Computed values

## atomic Cl adlayer on Si-terminated TiSi(210) (b < c < a), 0.97 nm² cell
rev-vdW-DF2 results
electron work function at a surface coverage of 8.2 nm⁻²: 5.36 eV
average Bader charge per adsorbate at a coverage of 8.2 nm⁻²: -0.62 e
electron work function at a surface coverage of 10.3 nm⁻²: 5.50 eV
average Bader charge per adsorbate at a coverage of 10.3 nm⁻²: -0.60 e

## S-covered Cu(110) at a coverage of 1.4 S atoms/nm², starting from the clean surface, 0.72 nm² cell
rev-vdW-DF2//r2SCAN+rVV10 results
remark: r2SCAN+rVV10 missed its lab check on level shifts
work function: 4.90 eV
work function change relative to the unmodified surface: 0.17 eV

## NiSi2 (space group Fm-3m), isolated [110] wire in vacuum, 1.66 nm in diameter,, 63 atoms per repeat, as Ni21Si42
r²SCAN results
remark: this method missed its lab check on elements' work functions
work function: 4.77 eV

## pseudomorphic Mg on Mo(100), 1 monolayer
r2SCAN+rVV10 results
remark: the slab's magnetism may be an artefact
work function: 3.18 eV
shortest bond from the contact layer to a substrate Mo atom: 2.85 Å
Bader partial charge per atom in the first layer: 1.29 e
abs(μ_spin) per atom (Hirshfeld, top layer): 0.00 μ_B